DFT results

At the r²SCAN+rVV10 level, a bilayer of WSiGeN4 (N-Si-N-W-N-Ge-N from the bottom) on WSi2N4 with its upper layer shifted 1/6 of the cell's long diagonal from AbBcBbA AbBcBbA stacking (sites lettered from the bottom, anions in capitals, strained to a common lattice, AbBcBbA BcCaCcB is at 1/3) (remark: not checked against measurements) shows an energy relative to AbBcBbA BcCaCcB stacking of 40.41 meV per unit cell, an interlayer spacing between the facing atomic planes of 3.271 Å and an electrostatic potential step (vacuum above minus below) of -526.1 mV. According to r²SCAN+rVV10, a parallel bilayer of WSi₂N₄ midway between AbBcBbA BcCaCcB and AbBcBbA CaAbAaC stacking (biaxial strain of -4%, stacking sequence read from the bottom up, capital letters denote anions) (remark: not checked against measurements) has an energy relative to AbBcBbA BcCaCcB stacking of 9.40 meV per unit cell and an interlayer spacing between the facing atomic planes of 3.060 Å.